Calculated properties

Crystal, Symmetry, Theory, Result
AsFeTi₂, P2₁/m, r2SCAN, nearest-neighbour Fe–As distance 2.42 Å; nearest-neighbour Ti–Fe distance 2.46 Å
Ba₃OSb₄, P2₁/c, r2SCAN+rVV10, nearest-neighbour Ba–O distance 2.46 Å; dNN(Sb–Sb) 2.84 Å